tetragonal CmSi2 [I41/amd, #141] / DFT (PBEsol) (remark: without LO-TO splitting) / top zone-centre optical mode: 469 cm⁻¹
orthorhombic RuAgCo [Pmm2, #25] / r2SCAN meta-GGA (remark: doubtful: two programs disagree under PBEsol) / absorption index k at 589 nm: 4.697 / absorption index k at 193 nm: 1.931